Within HSE, In on Ge's site in Ge4Se3S in P-1 (an ordered alloy, on the 2i site with 1 S + 2 Se neighbours at a mean 2.53 Å) (remark: a charge may not be stable; not checked against measurements) is found to have a ZPL position for electron capture by a center of charge 0 of 0.95 eV, a Franck–Condon relaxation energy on electron trapping by the 0 charge state of 0.26 eV, a ⟨ħω⟩ (e⁻ capture, initial q = 0) of 22 meV, a lower-bound estimate of the Huang–Rhys parameter S for electron trapping in charge state 0 of 11.6, a classical NMP barrier (e⁻ capture, initial charge state 0) of 0.46 eV and a peak photon energy emitted if electron capture by the 0 charge state is radiative of 0.69 eV.
acid hydrolysis of the Si–O bond in the SiO2 cluster model Si(OH)2F-OSi(OH)3 by aqueous H3O⁺ (A-type (associative) path, +1 explicit H2O, 1 M etchant) was studied in LC-ωPBE-D3(BJ)/SMD//B3LYP-D4 (remark: this method missed its lab check; with so few waters the barrier may be far off), where its Gibbs energy of activation at 25 °C taken as the largest increase from the reactants or any preceding minimum equals 90.7 kJ mol⁻¹ and its decadic logarithm of the Eyring–Polanyi rate per bond in s⁻¹ at 25 °C with etchant at 1 mol dm⁻³ equals -3.1.